Computed values

Q: What does PBE give for RuTiO4 [P-421m] (uniaxially strained by -0.5% along [001])?
A: The near-Fermi-level density of states (DOS, window half-width ≈ 0.4 eV) is 0.520 states/eV per atom, the energy relative to the unstrained structure is 0.162 meV per atom and the uniaxial tensile stress (negative in compression) is -0.885 GPa.

Q: What does PBE give for TiVO4 [I-4m2]?
A: The near-Fermi-level density of states (DOS, window half-width ≈ 0.2 eV) is 0.503 states/eV per atom, the spin polarization around the Fermi energy is 94.69 % and the maximum site-projected spin moment is 1.068 μ_B.

Task: estimate the PBE result for GeSi11 [P-4m2] (remark: doubtful).
Answer: electron effective mass m* 0.27 m_e

Q: What does PBE give for Ga8P3As2Sb3 [P3m1]?
A: The average volume per atom is 25 Å³/atom.

Q: What does SevenNet-0 (machine-learned potential) give for EuZn2PAs [P3m1] (+3.6% shear strain between [11-20] and [1-100])?
A: The energy relative to the unstrained structure is 2.276 meV per atom and the shear stress is 0.962 GPa.

Task: estimate the SevenNet-0 (machine-learned potential) result for VTiSi4 [Amm2].
Answer: wavenumber of the lowest-lying optical phonon at the Brillouin zone centre (negative if imaginary) 122.1 cm^-1

Q: What does PBE give for Tb2NiB10 [Pbam]?
A: The lattice parameter along the a axis is 5.547 Å, the b is 11.10 Å and the c-axis lattice parameter is 4.149 Å.

Task: estimate the r2SCAN result for Mo2WN3 [Cmc21] (on the lattice of Mo2CrN3).
Answer: calculated electronic band gap 0.0 eV